DFT results

| compound | symmetry | functional | result |
|---|---|---|---|
| YAlSe3 | Pm | r²SCAN+rVV10 | average Bader volume per Y atom 15.2 Å^3; average Bader volume per Al atom 6.2 Å^3; average Bader volume per Se atom 38.2 Å^3 |
| tetragonal TaNb4Rh5 | P4/mmm | r2SCAN meta-GGA | ε2 at 0.5 eV excluding the intraband (Drude) term 44; ε2 at 0.75 eV excluding the intraband (Drude) term 29; ε2 at 1 eV excluding the intraband (Drude) term 21; ε2 at 1.25 eV excluding the intraband (Drude) term 18; ε2 at 1.5 eV excluding the intraband (Drude) term 20; ε2 at 2 eV excluding the intraband (Drude) term 36 |
| LaMn2C2 | Fddd | r2SCAN meta-GGA | band center ε_2p − EF of occupied C states -3.94 eV |
| orthorhombic Mg2SnS4 | Pnma | r²SCAN shifted to the HSE06 gap | real part of the refractive index for E ∥ a at 589 nm 2.33; n (E ∥ b, λ = 589 nm) 2.33; n (E ∥ c, λ = 589 nm) 2.51 |